{"formula": "Pd3Se8", "sg": "R-3", "xc": "r2SCAN", "wavelength of the reflectance dip [nm]": 440, "dip reflectance [%]": 37}
{"formula": "tetragonal AuCu3Ca2Ge4", "sg": "P-4m2", "xc": "r2SCAN", "wavelength of the reflectance dip [nm]": 450, "dip reflectance [%]": 33}